With r²SCAN, we obtain for the SrPdZnSn₂(100) surface (P4/nmm) (4.5 Å thick) a work function of 3.9 eV.
With BLYP, we obtain for a neutral Ru-on-vanadium antisite (Ru_V) (site 1 of 2) in V₂Ru₃Ir₃ (Pm) (32-atom simulation cell) a density of states within about 0.4 eV of the Fermi level of 0.851 states/eV per atom.
Calculations on ZnCo₅Al₃Si₆ (P31m) (distant dopant pair) with r²SCAN (remark: doubtful) yield an interaction energy of the pair (negative for attraction) of 0.543 eV.
With r²SCAN, we obtain for the (110) surface of TiTaNiAu (P4mm) (6.7 Å film) a work function of 4.5 eV.
Calculations on Se replacing P (Se_P) in rocksalt NpP (6.25% Se-doped) with GGA-PBEsol yield a lattice constant a of 5.533 Å, a mean distance from the doped site to its 6 nearest neighbours of 2.816 Å and a change in volume per atom of 0.625 %.
With optB88-vdW, we obtain for the BaScAs(101) surface (P4/nmm) (11.9 Å thick) (remark: doubtful: it includes the strain energy of another functional's geometry) a surface energy of 0.9 J/m2.
With HSE06, we obtain for TaMnB4 (P6/mmm) a density of states within about 0.4 eV of the Fermi level of 0.216 states/eV per atom and a largest spin moment on one atom of 3.510 μB.
Calculations on a neutral Br vacancy (V_Br) in Rb₂SeF₄Br₂ (I4/mmm) (36-atom simulation cell) with GGA-PBEsol yield a net spin moment of the cell of 1 μB and a largest spin moment on one atom of 0.263 μB.
With MACE-MPA-0 (machine-learned potential), we obtain for the LaYSc₂O₆(010) surface (Pmn2₁) (11.5 Å thick) a surface energy of 1.1 J/m2.
With r²SCAN, we obtain for the KFeAgF₆(100) surface (C2) (5.9 Å thick) a largest spin moment on one atom of 3.967 μB.
Calculations on a neutral Sn-on-Ge antisite (Sn_Ge) (site 4 of 4) in ordered Sn₀.₁₂₅Si₀.₃₇₅Ge₀.₅ (Fmm2) (32 atoms per supercell, pure elements as reference) with MS1 (remark: doubtful: it includes the strain energy of another functional's geometry) yield a defect formation energy of 0.5 eV.
Calculations on the ordered Cs₀.₅Rb₀.₅BrF(100) surface (I4mm) (8.3 Å thick) with r2SCAN+D3(BJ) yield an electron affinity of 2.9 eV.
With SevenNet-0 (machine-learned potential), we obtain for a neutral Ni vacancy (V_Ni) (site 2 of 3) in CoNi₃CuAl₅ (P4mm) (40 atoms per supercell, pure elements as reference) a defect formation energy of 1.1 eV.
Calculations on Ba₈ZnGa₂ (C2/m) with r²SCAN yield a density of states within about 0.4 eV of the Fermi level of 0.955 states/eV per atom, a shear modulus (Hill average) of 8.44 GPa, a Young's modulus (Hill average) of 20.97 GPa, a Poisson's ratio (Hill average) of 0.242, a longitudinal speed of sound in a polycrystal of 2.338 km/s and a transverse speed of sound in a polycrystal of 1.365 km/s.
With r²SCAN, we obtain for Sc₆Ru₃Ir₂ (Immm) an energy of formation of -0.7 eV/atom.
With TM, we obtain for β-Zn₃As₂O₆ (remark: doubtful: it includes the strain energy of another functional's geometry) an energy of formation of -1.4 eV/atom.
With r²SCAN, we obtain for CsRbK2Na4Se4 (I4mm) a volume of 31 Å³/atom.
Calculations on a neutral P-on-Ga antisite (P_Ga) in InGaAlP₃ (P2₁) (24-atom simulation cell) with LDA yield a calculated widest gap near the Fermi level of 0.257 eV and a calculated gap between filled and empty levels of 0.000 eV.
With HSEsol, we obtain for the Hf₅N₄(101) surface (I4/m) (11.5 Å thick) a density of states within about 0.2 eV of the Fermi level of 0.349 states/eV per atom.
Calculations on the Rb₅Au₃O₂(100) surface (Pbam) (14.6 Å thick) with HSE06 yield a calculated smallest direct gap of 1.730 eV.
With r2SCAN+rVV10+SOC, we obtain for a neutral Nb vacancy (V_Nb) in Nb₂Pd₉Sb (P4/mmm) (24 atoms per supercell, pure elements as reference) a defect formation energy of 1.6 eV.
Calculations on a (110) surface slab of MgNbCo₂ (approx. thickness 9 Å, Ir instead of the outermost Co) with GGA-PBEsol yield a density of states within about 0.2 eV of the Fermi level of 0.597 states/eV per atom.
Calculations on Pt3In (P63/mmc) with r2SCAN+rVV10 yield an energy of formation of -0.4 eV/atom.
With GGA-PBEsol, we obtain for Na2AgAsS4 (I-4) (remark: without LO-TO splitting) a top optical phonon of 391 cm-1.